Task: estimate the r2SCAN + SOC result for VNiRhGa [F-43m].
Answer: orbital moment of V for a-axis magnetisation -0.008 μB, orbital moment of Ni for a-axis magnetisation 0.035 μB and orbital moment of Rh for a-axis magnetisation -0.006 μB

Q: What does r2SCAN shifted to the HSE06 gap + SOC give for PbCd4O5 [I4/m]?
A: The long-wavelength refractive index is 2.53, the high-frequency dielectric constant ε$_∞$ is 6.39, the index of refraction at 589 nm is 2.96, the long-wavelength refractive-index anisotropy is 0.082, the birefringence at 589 nm is 0.462 and the photon energy hν at the 1 per micron onset of direct absorption is 2.33 eV.